First-principles data

According to r2SCAN + spin-orbit coupling, tetragonal AgMg₂GaTe₄ (I4̄2m, No. 121) has a ni at 900 K of 3.9e+15 cm^-3.
At the r2SCAN + spin-orbit coupling level, YAl3C3 (P63/mmc) (remark: The undoped crystal's own electrons and holes change the coefficient by 10 μV/K or more up to 10¹⁸ per cm³ at 300 K, up to 10¹⁹ at 600 K and up to 10²⁰ at 900 K, and the second set's often at heavier doping and lower temperature too. Those values, of which some even have their sign reversed, hang on the gap, and on giving electrons and holes the same relaxation time. r2SCAN usually makes a gap too narrow. HSE06 gives these bands a gap of 0.60 eV) shows a ni at 300 K of 1.9e+17 cm^-3, a ni at 600 K of 4.8e+18 cm^-3 and a ni at 900 K of 2e+19 cm^-3.
According to r2SCAN + spin-orbit coupling, trigonal Pd₃P₂S₈ (P3̄m1, No. 164) has a ni at 900 K of 1.7e+16 cm^-3.
According to HSE06 + spin-orbit coupling, keutschite (AgCu₂AsS₄) has a ni at 600 K of 3.1e+14 cm^-3 and a ni at 900 K of 5.1e+16 cm^-3.